PBEsol gives Al$_2$Ga$_3$Y [No. 164] a density of states within about 0.2 eV of the Fermi level of 0.206 states/eV per atom. mBEEF predicts that the (0001) face of Ga$_2$Mg [No. 194] (10.2 Å film) has a density of states within about 0.2 eV of the Fermi level of 0.371 states/eV per atom.